* low-temperature lithium arsenate, chlorine on the oxygen site (site 3 of 3), site fraction 1/16: r2SCAN+rVV10 substitution energy 3.5 eV
* trigonal zirconium diselenide (P-3m1), chlorine on the selenium site, biaxial ε_∥ = +0.75% on (0001), doping level 1/18: SevenNet-0+D3(BJ) (machine-learned potential) substitution energy -0.9 eV
* orthorhombic ThWB₄ (Cmmm), iron on the tungsten site, site fraction 1/4: PBEsol substitution energy 0.5 eV
* rhombohedral Bi₂InGaO₆ (R3), cadmium on the bismuth site (3-fold site), site fraction 1/6: PET-MAD-S 1.6 (machine-learned potential) substitution energy -0.2 eV
* orthorhombic ditantalum silicide (Ibam), germanium on the silicon site, biaxial ε_∥ = -1% on (100), doping level 1/8: LDA substitution energy 0.8 eV
* Sn3GeO8 (Pmmm), Bi substituting for Sn (site 1 of 3), 1 in 6: PBEsol substitution energy 2.9 eV
* trigonal GeSi₅ (P3m1), antimony on the germanium site (site 2 of 2), site fraction 1/6: PET-OMAD-S (machine-learned potential) substitution energy 0.9 eV
* orthorhombic HfMoAs₂ (Imm2), selenium on the arsenic site (next to 2 Hf and 4 Mo), site fraction 1/18: PBEsol substitution energy 0.1 eV
* rhombohedral K₂O₆BrCl (R3m), selenium on the chlorine site, site fraction 1/4: PBEsol substitution energy -1.3 eV
* Ta2NbN3 (Amm2), C substituting for N (next to 2 Nb and 4 Ta), 1 in 15: r²SCAN substitution energy 1.8 eV
* tetragonal KCuH₃ (I4/mcm), rubidium on the potassium site, site fraction 1/8: r2SCAN+SOC substitution energy 0.2 eV
* orthorhombic CsLi₂Cl₃ (Cmcm), zinc on the lithium site, site fraction 1/8: PBEsol substitution energy 3.6 eV